Computed values

Task: estimate the PBEsol result for Heusler InCu2Sc.
Answer: single-crystal elastic constant C44 79.74 GPa, Poisson's ratio νH in the Hill approximation 0.300, polycrystalline longitudinal elastic wave velocity vl 4.885 km/s, speed of sound (shear waves, polycrystal) 2.612 km/s and Debye temperature (elastic) 346.3 K

Q: What does PBEsol give for ordered Cd0.5Hg0.5Se (space group P3m1, #156)?
A: The single-crystal elastic constant C44 is 11.90 GPa, the Poisson's ratio νH in the Hill approximation is 0.375, the polycrystalline longitudinal elastic wave velocity vl is 3.208 km/s, the speed of sound (shear waves, polycrystal) is 1.434 km/s and the Debye temperature (elastic) is 157.4 K.

Task: estimate the PET-OMAD-S (machine-learned potential) result for BeZrSi (space group P63/mmc).
Answer: single-crystal elastic constant C44 128.1 GPa, Poisson's ratio νH in the Hill approximation 0.157, polycrystalline longitudinal elastic wave velocity vl 7.605 km/s, speed of sound (shear waves, polycrystal) 4.850 km/s and Debye temperature (elastic) 654.9 K

Q: What does PET-OMat-S (machine-learned potential) give for Ti2ZrHfN4 (space group P4/mmm, #123)?
A: The single-crystal elastic constant C44 is 110.2 GPa, the Poisson's ratio νH in the Hill approximation is 0.273, the polycrystalline longitudinal elastic wave velocity vl is 7.420 km/s, the speed of sound (shear waves, polycrystal) is 4.146 km/s and the Debye temperature (elastic) is 619.6 K.

Task: estimate the SevenNet-0 (machine-learned potential) result for AlNbC (space group P4/nmm, #129) (remark: doubtful: the cell is unstable against strain in DFT).
Answer: single-crystal elastic constant C44 37.41 GPa, Poisson's ratio νH in the Hill approximation 0.338, polycrystalline longitudinal elastic wave velocity vl 6.443 km/s, speed of sound (shear waves, polycrystal) 3.186 km/s and Debye temperature (elastic) 453.9 K

Q: What does PBEsol give for face-centered cubic Pb?
A: The single-crystal elastic constant C44 is 20.41 GPa, the Poisson's ratio νH in the Hill approximation is 0.373, the polycrystalline longitudinal elastic wave velocity vl is 2.389 km/s, the speed of sound (shear waves, polycrystal) is 1.073 km/s and the Debye temperature (elastic) is 116.2 K.
Measurements on it find a C44 of 15 GPa (single crystal, 298 K), a Poisson's ratio of 0.45 (approximate), a longitudinal speed of sound of 2160 m/s (298 K, annealed), a transverse speed of sound of 700 m/s (rolled) and a Debye temperature of 88 K (fcc, 298 K).

Q: What does PET-MAD-S 1.6 (machine-learned potential) give for NbRuPtCu (space group P4mm)?
A: The single-crystal elastic constant C44 is 78.22 GPa and the Poisson's ratio νH in the Hill approximation is 0.398.

Q: What does PBEsol give for CoVSi (space group F-43m, #216)?
A: The single-crystal elastic constant C44 is 118.2 GPa, the Poisson's ratio νH in the Hill approximation is 0.272, the polycrystalline longitudinal elastic wave velocity vl is 7.771 km/s, the speed of sound (shear waves, polycrystal) is 4.347 km/s and the Debye temperature (elastic) is 615.2 K.

Task: estimate the PET-OMat-S (machine-learned potential) result for MoTiN2 (space group P-6m2, #187).
Answer: single-crystal elastic constant C44 195.6 GPa, Poisson's ratio νH in the Hill approximation 0.235, polycrystalline longitudinal elastic wave velocity vl 9.003 km/s, speed of sound (shear waves, polycrystal) 5.300 km/s and Debye temperature (elastic) 813.8 K

Task: estimate the Stillinger-Weber (force field) result for ordered Hg0.5Zn0.5Se (space group P3m1, #156).
Answer: single-crystal elastic constant C44 17.41 GPa, Poisson's ratio νH in the Hill approximation 0.331, polycrystalline longitudinal elastic wave velocity vl 3.573 km/s, speed of sound (shear waves, polycrystal) 1.797 km/s and Debye temperature (elastic) 204.4 K

Q: What does PET-OMAD-S (machine-learned potential) give for ordered InP0.5As0.5 (space group P3m1, #156)?
A: The single-crystal elastic constant C44 is 23.57 GPa, the Poisson's ratio νH in the Hill approximation is 0.301, the Vickers hardness HV from an empirical formula is 4.075 GPa, the polycrystalline longitudinal elastic wave velocity vl is 4.271 km/s, the speed of sound (shear waves, polycrystal) is 2.278 km/s and the Debye temperature (elastic) is 253.2 K.

Task: estimate the PBEsol result for hexagonal La2O2S (space group P-3m1, #164).
Answer: single-crystal elastic constant C44 64.47 GPa, Poisson's ratio νH in the Hill approximation 0.287, polycrystalline longitudinal elastic wave velocity vl 5.503 km/s, speed of sound (shear waves, polycrystal) 3.006 km/s and Debye temperature (elastic) 372.7 K